Compound, Symmetry, System, Theory, Remark, Result
PtS2, P-3m1, "sheet, 2 layers", DFT-PBE, -, electron affinity (EA) 4.5 eV
GeSi2O6, C2, -, PW91, doubtful: it includes the strain energy of another functional's geometry, ΔE_f -2.3 eV per atom